We ran PBEsol+DMFT on HfNbTi2O8 in Immm and found that its largest long-lived d-shell local moment in the paramagnetic state is 0.633 μB and its maximum short-time (τ = 0) d-shell moment is 1.492 μB.
We ran MACE-MPA-0 (machine-learned potential) on Ni₂YMgSi₂ in P3̄m1, No. 164 and found that its heat of formation is -0.6 eV atom⁻¹.
When Fe at the Co position (FeCo) in CuPdPtCo in P4mm, No. 99 (1 in 8) is calculated with SOGGA11 (remark: doubtful: it includes the strain energy of another functional's geometry), the substitution energy E_sub is -0.4 eV.
We ran SevenNet-0 (machine-learned potential) on a neutral In-on-Sc antisite defect (InSc) in In₂Sc₂S in R3̄m, No. 166 (35-atom cell, from the pure elements) and found that its ΔEf is 1.4 eV.
When Ir₄WTa₃ in Pmmm, No. 47 is calculated with PBEsol, the DOS near EF (about ±0.4 eV) is 0.647 states/eV per atom.
We ran vdW-DF on Hg at the Zn position (HgZn) in AlZnFe₂ in I4/mmm, No. 139 (1 in 9) (remark: doubtful: it includes the strain energy of another functional's geometry) and found that its substitution energy E_sub is 1.2 eV.
When Al₇Cu₂Co₅ in P4/mmm, No. 123 is calculated with HSEsol, the stiffness matrix element C33 is 257.9 GPa, the stiffness matrix element C44 is 148.8 GPa and the Hill-averaged Poisson ratio is 0.226.
When GaGe₂Sb in I4̄2d, No. 122 is calculated with PBEsol, the elastic-constant Debye temperature TD is 280.8 K.